Computed values

Task: estimate the DFT-r2SCAN result for monoclinic copper(II) fluoride (P21/c) (temperature: 300 K).
Answer: lattice contribution to the thermal conductivity parallel to a 5.1 W m⁻¹ K⁻¹, lattice thermal conductivity along the b axis 5.9 W m⁻¹ K⁻¹ and LTC along the c-axis 10 W m⁻¹ K⁻¹

Q: What does DFT-r2SCAN give for half-Heusler YAuSn (temperature: 600 K)?
A: The lattice heat conductivity is 2.7 W m⁻¹ K⁻¹, the lattice thermal conductivity κ_pure of isotopically pure material is 2.7 W m⁻¹ K⁻¹, the phonon thermal conductivity for a grain size of 100 nm is 1.7 W m⁻¹ K⁻¹, the lattice thermal diffusivity (D_lat) is 1.6 mm²/s, the constant-volume volumetric heat capacity ρc_v is 1.64 MJ/(m³ K) and the heat-capacity-weighted mean anharmonic linewidth relative to frequency (%) is 2.2.